{"compound": "Ba7Pd(BO3)6", "space_group": "R-3", "method": "r2SCAN meta-GGA", "2p-projected electron count per O site in the occupied bands": 5.1, "centroid of the occupied O 2p PDOS (E_VBM = 0) [eV]": -2.31}
{"compound": "Cs2 Ni1 S4 V1", "space_group": "C2/c, No. 15", "method": "r2SCAN+rVV10", "5p-projected electron count per Cs site in the occupied bands": 6.0, "centroid of the occupied Cs 5p PDOS (E_VBM = 0) [eV]": -8.53, "3d-projected electron count per Ni site in the occupied bands": 8.6, "centroid of the occupied Ni 3d PDOS (E_VBM = 0) [eV]": -2.06, "3d-projected electron count per V site in the occupied bands": 3.8, "centroid of the occupied V 3d PDOS (E_VBM = 0) [eV]": -2.91}